Crystal & Case & Method & Remark & Activation energy from the adsorbed reactant [eV] & ΔE$_{TS}$ relative to the clean surface (gas-phase reference for both) [eV] \\
\hline
reaction Ir(EtCp)(cod)* → Ir(cyclo[CCH2CH2CHCHCH2CH2CH])(EtCp)* + H* on Ir(111) precovered with 5.6 CO per nm² & 1.61 nm² cell, cod: 1,5-cyclooctadiene & r2SCAN+rVV10//rev-vdW-DF2 & the same calculation in rev-vdW-DF2 missed its lab check on clean surfaces' barriers; the barrier may be too high, as the path starts above the reactants' lowest state & 0.95 & 0.43 \\